Computed values

With vdW-DF3-opt1, we obtain for Hg<sub>2</sub>Sn<sub>2</sub>SeTe<sub>3</sub> (C2/m, monoclinic) an electronic density of states near the Fermi level (within about 0.2 eV) of 0.392 states/eV per atom.
Calculations on orthorhombic NiGe (Pnma) (-1.5% uniaxial strain along [001]) with DFT (r2SCAN) yield an electronic density of states near the Fermi level (within about 0.2 eV) of 0.256 states/eV per atom, an elastic strain energy of 1.326 meV per atom and a longitudinal stress in uniaxial tension (+) or compression (−) of -2.131 GPa.
Calculations on Cd5HgSTe5 (Pmm2) with evGW0@r2SCAN yield a strong optical absorption onset E<sub>onset</sub> at 10 μm⁻¹ of 2.461 eV, a spectral reflectance at 589 nm of 25.27 %, a refractive index at a wavelength of 589 nm of 2.973, an extinction coefficient at 589 nm of 0.360, a refractive index at a wavelength of 193 nm of 1.954 and an extinction coefficient at 193 nm of 1.767.
With DFT (r2SCAN), we obtain for Na<sub>2</sub>NiO<sub>2</sub> (Immm, orthorhombic) (-1% biaxial strain parallel to (100)) an effective mass of electrons of 1.34 m₀.
Calculations on MgTaIr2 (P4/mmm) with HISS+SOC yield a calculated electronic band gap of 0.0 eV.
With vdW-DF3-opt1, we obtain for SnTi<sub>3</sub>S<sub>8</sub> (R-3m, rhombohedral) (remark: doubtful: it includes the strain energy of another functional's geometry) a heat of formation of -1.2 eV atom⁻¹.
With OFR2, we obtain for Zr<sub>3</sub>PbO (Cmcm, orthorhombic) an electronic density of states near the Fermi level (within about 0.2 eV) of 0.729 states/eV per atom.
Calculations on PdPt3Si4 (Cm) with DFT (r2SCAN) yield an electronic density of states near the Fermi level (within about 0.4 eV) of 0.234 states/eV per atom and an energy relative to the Pm ordering of 1.452 meV per atom.
Calculations on indium(I) selenide (In<sub>2</sub>Se) (Pnnm, orthorhombic) with hybrid DFT (HSE06) (remark: doubtful: it includes the strain energy of another functional's geometry) yield a heat of formation of -0.3 eV atom⁻¹.
Calculations on Al<sub>7</sub>PSb<sub>6</sub> (I-4m2, tetragonal) with PET-OMat-S (machine-learned potential) yield a heat of formation of -0.2 eV atom⁻¹.
With r2SCANh, we obtain for K<sub>2</sub>SrZn<sub>2</sub>Se<sub>3</sub>S (P1, triclinic) (P1-type order, 41% pairs of dissimilar atoms) (remark: doubtful: it includes the strain energy of another functional's geometry) an energy relative to the Cm ordering of -5.103 meV per atom.
With r2SCAN+rVV10, we obtain for TiMo<sub>2</sub>NbTe<sub>8</sub> (Pmm2, orthorhombic) an a-axis lattice constant of 3.627 angstrom, a length of lattice vector b of 13.81 angstrom, a c-axis lattice parameter of 6.324 angstrom, a crystal density of 7.094 g cm⁻³ and an avg. NN distance r<sub>NN</sub> of 2.742 angstrom.
Calculations on Rb<sub>2</sub>Ag<sub>2</sub>ZrSe<sub>4</sub> (C222, orthorhombic) with PBE0 yield a strong optical absorption onset E<sub>onset</sub> at 10 μm⁻¹ of 4.095 eV, a spectral reflectance at 589 nm of 14.83 %, a refractive index at a wavelength of 589 nm of 2.253, an extinction coefficient at 589 nm of 0.000, a refractive index at a wavelength of 193 nm of 1.926 and an extinction coefficient at 193 nm of 1.273.
Calculations on C11b niobium disilicide (I4/mmm, tetragonal) (applied [100]–[001] shear of +2.25%) with r2SCAN+SOC yield an electronic density of states near the Fermi level (within about 0.2 eV) of 0.287 states/eV per atom and an average Fermi velocity of 7.314 10⁵ m/s.
Calculations on TaMnNi<sub>2</sub> (I4/mmm, tetragonal) with RPA@PBEsol (remark: doubtful: it includes the strain energy of another functional's geometry) yield a heat of formation of -0.2 eV atom⁻¹.
With DFT-PBEsol, we obtain for titanium tritelluride (TiTe<sub>3</sub>) (P4/mmm, tetragonal) (+2% biaxial strain parallel to (110)) a magnetic moment per atom of 0.5 μB per atom.